First-principles data

| Crystal | System | Method | Remark | Result |
|---|---|---|---|---|
| amorphous Ga-Zn-O with Ga:Zn = 2:1 | O atom (bonded to 1 Ga and 2 Zn; 3.57 Å from the defect) at interstitial H (charge -1; as a hydroxyl; nearest metals Ga at 2.5 Å, Ga at 2.7 Å, Ga at 3.1 Å, Ga at 3.3 Å and Ga at 3.3 Å) | LAK on r2SCAN geometries | such values missed their lab check; a learned potential made the glass; metals trap two of the electrons; includes a lasting rearrangement of the glass | ¹⁷O C_Q 4.94 MHz |
| amorphous multicomponent oxide with In, Ga and Zn cations in a mole ratio of 1:2:1 | O atom (bonded to 2 Ga and 1 Zn; 3.07 Å from the defect) at interstitial H (charge -1; as a hydroxyl; nearest metals Ga at 2.4 Å, Ga at 2.5 Å, In at 3.1 Å, Ga at 3.3 Å and Ga at 3.3 Å) | r2SCAN | such values missed their lab check; a learned potential made the glass; metals trap two of the electrons, and in HSE06 such forms are almost never as stable as charge +1; includes a lasting rearrangement of the glass | ¹⁷O C_Q 4.40 MHz; EFG asymmetry parameter η 0.62 |
| amorphous multicomponent oxide with In, Ga and Zn cations in a mole ratio of 5:1:6 | O atom (bonded to 2 In and 2 Zn; 3.35 Å from the defect) at interstitial H (charge +1; as a hydroxyl; nearest metals Zn at 2.4 Å, Zn at 2.4 Å, In at 2.6 Å, Ga at 2.7 Å and In at 2.9 Å) | HSE06 on r2SCAN geometries | such values missed their lab check; a learned potential made the glass | ¹⁷O C_Q 3.17 MHz |
| amorphous In-Zn-O with In:Zn = 2:1 | O atom (bonded to 3 In at 2.08 to 2.17 Å), quenched, defect-free, sample ID 7 | LAK on r2SCAN geometries | such values missed their lab check; a learned potential made the glass | ¹⁷O C_Q 5.21 MHz |
| amorphous In-Ga-Zn oxide (In:Ga:Zn = 3:1:1) | O atom (neighbours Zn at 2.12 Å (which has 4 O), In at 2.12 Å (4 O), In at 2.14 Å (4 O), In at 2.18 Å (6 O); 1.92 Å from the defect) at an O vacancy holding one H (charge +1; as H on metal; the missing O was bonded to 3 In and 1 Zn; nearest metals In at 2.1 Å, In at 2.2 Å, Zn at 2.2 Å, In at 2.4 Å and Ga at 2.9 Å) | r2SCAN | such values missed their lab check; a learned potential made the glass | ¹⁷O C_Q 1.85 MHz; EFG asymmetry parameter η 0.77 |
| amorphous Ga-Zn oxide (Ga:Zn = 1:1) | O atom (bonded to 3 Ga; 2.82 Å from the defect) at interstitial H (charge -1; as a hydroxyl; nearest metals Zn at 2.4 Å, Zn at 2.5 Å, Ga at 2.6 Å, Zn at 2.7 Å and Ga at 2.9 Å) | LAK on r2SCAN geometries | such values missed their lab check; a learned potential made the glass; metals trap two of the electrons | ¹⁷O C_Q 5.47 MHz |
| a-Ga2O3 | O atom (bonded to 3 Ga at 1.84 to 1.89 Å) (the 3rd highest in coupling of 4 such), quenched, defect-free, sample ID 5 | LAK on r2SCAN geometries | such values missed their lab check; a learned potential made the glass | ¹⁷O C_Q 5.50 MHz |
| amorphous multicomponent oxide with In, Ga and Zn cations in a mole ratio of 1:3:2 | O atom (bonded to 1 In, 2 Ga and 1 Zn; to 2 Ga and 1 Zn without the defect; 3.31 Å from the defect) at an O vacancy (charge 0; the missing O was bonded to 2 Ga and 1 Zn; nearest metals Ga at 1.7 Å, Ga at 1.7 Å, Zn at 2.8 Å, Ga at 3.2 Å and Ga at 3.3 Å) | r2SCAN | such values missed their lab check; a learned potential made the glass | ¹⁷O C_Q -3.15 MHz; EFG asymmetry parameter η 0.66 |
| amorphous In-Ga-O with In:Ga = 2:1 | O atom (bonded to 1 In and 3 Ga; to 3 Ga without the defect; 2.60 Å from the defect) at interstitial H (charge -1; as H on metal; nearest metals In at 1.9 Å, In at 1.9 Å, Ga at 2.3 Å, In at 3.2 Å and Ga at 3.3 Å) | HSE06 on r2SCAN geometries | such values missed their lab check; a learned potential made the glass; usually not the lowest form at this charge | ¹⁷O C_Q 3.58 MHz |
| amorphous In-Zn-O with In:Zn = 5:1 | O atom (bonded to 4 In; 2.87 Å from the defect) at an O vacancy holding one H (charge +1; as H on metal; the missing O was bonded to 1 In and 2 Zn; nearest metals Zn at 1.8 Å, Zn at 1.9 Å, In at 2.0 Å, In at 3.2 Å and In at 3.7 Å) | r2SCAN | such values missed their lab check; a learned potential made the glass | ¹⁷O C_Q 2.21 MHz; EFG asymmetry parameter η 0.86 |
| amorphous In-Ga-Zn oxide (In:Ga:Zn = 2:3:1) | O atom (bonded to 1 In and 2 Ga at 1.86 to 2.12 Å), defect-free, quenched sample 6 | LAK on r2SCAN geometries | such values missed their lab check; a learned potential made the glass | ¹⁷O C_Q 3.07 MHz |
| amorphous multicomponent oxide with In, Ga and Zn cations in a mole ratio of 1:4:1 | O atom (of a hydroxyl; neighbours Ga at 1.96 Å (which has 6 O), Zn at 2.01 Å (4 O), Ga at 2.13 Å (5 O); H at 0.983 Å; 0.98 Å from the defect) at interstitial H (charge -1; as a hydroxyl; nearest metals Zn at 2.4 Å, Ga at 2.4 Å, Ga at 2.4 Å, Ga at 2.5 Å and Ga at 2.7 Å) | LAK on r2SCAN geometries | such values missed their lab check; a learned potential made the glass; metals trap two of the electrons, and in HSE06 such forms are almost never as stable as charge +1; includes a lasting rearrangement of the glass | ¹⁷O C_Q -4.85 MHz; EFG asymmetry parameter η 0.04 |